First-principles data

rev-vdW-DF2 run on SiH4 adsorbate on Rh(111) with a preadsorbed Me-amd density of 2.5 nm⁻², 1.57 nm² cell, Me-amd: N,N'-dimethylacetamidinate (remark: it may split as it lands) finished: net Bader charge of the adsorbate = 0.00 e, adsorption-induced work function shift Δφ = 0.02 eV, highest unscaled harmonic adsorbate frequency ω_max = 2181 1/cm
rev-vdW-DF2 run on RuO4 on Si-precovered Ru(10-15) (5.9 Si/nm²), 1.35 nm² cell finished: net Bader charge of the adsorbate = -2.88 e, adsorption-induced work function shift Δφ = 0.34 eV, highest unscaled harmonic adsorbate frequency ω_max = 670 1/cm
rev-vdW-DF2 run on Ir(cyclo[CH2CHCHCHCHCH])(MeCp) adsorbed on Ir(100) (remark: a bond is so stretched that an adsorbate may be little more than its pieces; an adsorbate's ring lies on the surface, and has nearly left its metal) finished: net Bader charge of the adsorbate = -0.35 e, ΔΦ (after minus before adsorption) at one adsorbate per 1.86 nm² = -1.16 eV, highest unscaled harmonic adsorbate frequency ω_max = 3079 1/cm